Computed values

Q: What does r²SCAN give for BaPb3Sn2 (P-3m1, trigonal) (wavelength: 689, thickness: 10)?
A: The CIE b* is -1, the chroma C* is 1, the flat-surface absorptance averaged over the solar spectrum is 30 %, the visible light transmission (VLT) at 10 nm film thickness is 17 %, the spectral bandwidth of optical hyperbolicity is 0.00 eV and the reflectance contrast between polarisations at 689 nm is 21 points.

Task: estimate the r²SCAN+rVV10 with independent particles and HSE06's gap, at 589 nm result for Ra2MgCl6 (Fm-3m, cubic) (gap: HSE06, wavelength: 589, thickness: 500).
Answer: sub-direct-gap refractive index n(589 nm) 1.83 and birefringence Δn at 589 nm for a photon energy below the direct gap 0.000